orthorhombic Ba₂TaO₅ [Pnma] by r2SCAN → DOS effective mass md* of the conduction band 4.6 m₀, effective conduction band density of states (300 K) 2.5e+20 cm⁻³, energy difference from the first conduction band to the next with the same spin 0.00 eV, separation between the spin-up and spin-down conduction band minima 3.99 eV, hole effective mass mh* 3.7 m₀, density-of-states mass md* for holes 3.7 m₀